Computed values

| compound | space group | system | functional | remark | average electron effective mass [m0] |
|---|---|---|---|---|---|
| YSi2TaO8 | I-4m2 | - | r²SCAN | - | 2.16 |
| MgCdZn2O4 | P3m1 | +2.25% biaxial strain in the (0001) plane, other dimensions held | GGA-PBE | doubtful: the gap is so narrow that the bands may be inverted | 0.13 |
| Li2ZnSnSe4 | I-4 | -1% biaxial strain in the (001) plane | GLLB-SC | - | 0.32 |
| GeBi2As2I2 | R-3m | - | vdW-DF-cx | doubtful: the gap is so narrow that the bands may be inverted | 0.13 |
| BaHfO2S | P4/mmm | - | GGA-PBE | - | 0.39 |
| ZrPtS2Se2 | - | isolated sheet, +1.5% uniaxial strain along a shortest lattice vector | r²SCAN | - | 0.40 |
| In2GaSb3Se9 | - | sheet | GGA-PBE | doubtful | 0.14 |
| SnSi4C5 | P3m1 | +1.5% uniaxial strain along [11-20] | GFN1-xTB (tight binding) | doubtful | 0.75 |